Formula; Case; Functional; Remark; Result
amorphous InGaZnO₄ with 6.9 OH groups/nm²; "N atom (bonded to 2 C and Zr, and to Ga of the surface; N-C 1.47 to 1.48 Å, N-Zr 2.26 Å, N-surface Ga 2.07 Å) of intact adsorbed ZrCp(NMe2)3, coverage 0.86 per nm²"; HSE06 ΔSCF on r2SCAN+rVV10 geometries; "its lab check passed, but had no case like this; one small patch, and a learned potential made the glass; the surface is metastable, as it has a lower form; at best metastable, as a reacted form is lower"; core-level N 1s binding energy (from the vacuum level of the adsorbate-free surface, calibrated to one measured line) 403.92 eV
SiOCH, modeled as methylated amorphous SiO₂ with 2.8 Si-CH₃ and 1.4 OH per nm²; "reaction [C4H11O3Si]* + Ru(tmm)(CO)3 → [C4H11O3Si]Ru(tmm)(CO)2* + CO (Ru(tmm)(CO)3 = tricarbonyl(trimethylenemethane)ruthenium) at a full inhibitor layer of butyltrihydroxysilane (bound by Si(nBu)(OH)3 → SiC4H11O3* + H*; 2.8 per nm²), 1.45 nm² cell"; r2SCAN+rVV10; "an unconfirmed saddle; one patch of a glass that a learned potential made; the slab may have a lower form"; "reacting Ru-O distance at the transition state 2.74 Å; reacting Ru-C distance at the transition state 2.73 Å"